Compound	Symmetry	Functional	Remark	Result
lanthanum bismuth oxide La2Bi2O7	Fd-3m	Meep, on r2SCAN	-	wire-grid extinction ratio at 248 nm 9.2 dB; wire-grid transmittance at 248 nm 70 %
YVFe11	Imm2	r²SCAN	-	largest atomic moment 2.91 μB; magnetisation 1.68 T; size of the spin polarisation at Fermi level 29 %
cesium chromium selenide CsCr2Se4	P2/m	r²SCAN	the magnetic order is undecided	largest atomic moment 2.85 μB; magnetisation 0.31 T; size of the spin polarisation at Fermi level 66 %; lead of parallel spins over the best other order 1 meV per magnetic atom
ordered ZnTe0.8Se0.2	P3m1	G0W0 with spin-orbit coupling	-	calculated band gap 1.47 eV